DFT results

At the r²SCAN with HSE06 band edges level, the ZrOs–AlP(001) interface (remark: this method failed its lab check) shows a Schottky barrier height for electrons of 0.50 eV and a Schottky barrier height for holes of 1.76 eV.
At the r²SCAN with HSE06 band edges level, the PdCoO2–AlN(10-10) interface (remark: this method failed its lab check) shows a Schottky barrier height for electrons of 3.77 eV and a Schottky barrier height for holes of 1.84 eV.
According to DFT-HSE06, the interface of Au(001) on GaAs(001) (remark: an idealized interface; the same calculation in r2SCAN failed its lab check on Si and Ge) has a Schottky barrier height for electrons of 0.84 eV and a ΦBp of 0.51 eV.
According to r²SCAN+rVV10 with HSE06 band edges, monolayer MoS2/Ag(110) (remark: this method failed a lab check: a barrier's change between two contacts, against spectra) has a Schottky barrier height for electrons of 0.326 eV and a Schottky barrier height for holes of 1.752 eV.
At the r²SCAN+rVV10 with HSE06 band edges level, PdCoO2(01-12)/Y2SiO5(10-1) (remark: this method failed a lab check: a barrier's change between two metals on one substrate) shows a Schottky barrier height for electrons of 3.20 eV and a Schottky barrier height for holes of 3.36 eV.
According to r²SCAN+rVV10 with HSE06 band edges, Ir(111)/CaO(100) (remark: this method failed a lab check: a barrier's change between two metals on one substrate) has a Schottky barrier height for electrons of 2.81 eV and a Schottky barrier height for holes of 2.50 eV.
At the r²SCAN with hybrid band edges level, a Si0.6Sc0.4O1.8/4H-SiC gate stack (remark: a learned potential made the glass; this method failed a lab check: barrier for electrons) shows a conduction-band edge of Si0.6Sc0.4O1.8 above that of 4H-SiC of 2.017 eV.
According to r²SCAN+rVV10 with HSE06 band edges, HoAs(100)/TaVO5(100) (remark: this method failed a lab check: a barrier's change between two metals on one substrate; 4f levels left out) has a Schottky barrier height for electrons of 0.02 eV and a Schottky barrier height for holes of 3.47 eV.